{"formula": "α-cristobalite SiO2(101) slab bearing 4.9 single silanols (≡Si-OH) per square nanometer of surface", "case": "band of the Si-O stretch of OH bonded to Si (mixed with the motion of the slab's own bonds; one mode per cell) at the reacting site after the step O-HfCl3* + NH3 → O-HfCl2(NH2)* + HCl (earlier: HfCl4 binds at O-H and loses Cl as HCl), lateral cell size 1.6 nm²", "xc": "GGA-PBEsol", "remark": "not checked against measurements; the product may have lower forms; rough, from few k-points", "IR intensity per cell summed over both in-plane directions [km/mol]": 140}
{"formula": "otherwise H-terminated Si(001)-2×1", "case": "band of the twist of SiH2 bonded to Cl and Ge (one mode per cell) at the reacting site after the step SiH2Cl2(g) → SiH2Cl* + Cl* (at neighbouring atoms of two dimers in one row (bare Ge and bare Ge)), lateral cell size 2.4 nm²", "xc": "rev-vdW-DF2", "remark": "not checked against measurements; the product may have lower forms", "IIR per cell (E ⊥ surface) [km/mol]": 4.2}
{"formula": "β-Si3N4(0001) functionalized with NH2 at 6.0/nm² and NH at 6.0/nm²", "case": "band of the Mo-N stretch of N bonded to Mo and Si (mixed with the Si-N stretch of N bonded to Mo and Si; one mode per cell) at the reacting site after the step N-MoCl4* + NH3 → N-MoCl3(NH2)* + HCl (earlier: MoCl5 binds at N-H and loses Cl as HCl; one surface proton had also moved), lateral cell size 1.5 nm²", "xc": "rev-vdW-DF2", "remark": "not checked against measurements; the product may have lower forms", "IIR per cell (E ⊥ surface) [km/mol]": 250}